First-principles data

Task: estimate the the RPA on the rivals' mixture (on r²SCAN's orbitals) result for quadruple perovskite PbHg3Ti4O12 [Im-3, no. 204].
Answer: RPA energy with respect to decomposition products 24 meV/atom

Task: estimate the DFT-r2SCAN result for MgCd2As2 [I4_1/acd, no. 142].
Answer: bulk elastic modulus 54 GPa

Task: estimate the DFT-r2SCAN result for TiN3 [P4/mmm].
Answer: formation enthalpy -0.76 eV/atom

Task: estimate the DFT-HSE06 result for Na3Li3Lu4O9 [Cm].
Answer: theoretical bandgap energy 4.71 eV

Q: What does G0W0@r²SCAN give for TiSi2O6 [C2, no. 5]?
A: The theoretical minimum direct band gap (G0W0+SOC) is 7.79 eV and the theoretical G₀W₀+SOC gap difference Eg(direct) − Eg(fundamental) is 0.08 eV.

Q: What does DFT-r2SCAN give for the (10-11) surface of K4MgBi2 [R-3m]?
A: The surface energy is 0.17 J/m2.

Task: estimate the Meep, on r²SCAN result for W2OsN [P-6m2].
Answer: wire grid polarizer contrast ratio at 365 nm 38.9 dB and wire-grid transmittance T at λ = 365 nm 65 %

Q: What does DFT-r2SCAN give for olivine-type Mn2SiS4 [Pnma, no. 62]?
A: The G is 31 GPa and the Young's modulus is 80 GPa.

Task: estimate the DFT-r2SCAN result for Mg4Ni6Ge2O12(AsO4) [Cm, no. 8].
Answer: bulk elastic modulus 172 GPa

Q: What does r²SCAN+rVV10 give for SnI2 (tin(II) iodide) [Fd-3m, no. 227] (NSP calculation)?
A: The volume is 41.1 A^3/atom.

Task: estimate the DFT (LDA) result for U4WMo [P6/mmm].
Answer: formation enthalpy 0.06 eV/atom

Task: estimate the r²SCAN+rVV10 result for SbAsTe3 [Pnma, no. 62].
Answer: G 14 GPa and Young's modulus 36 GPa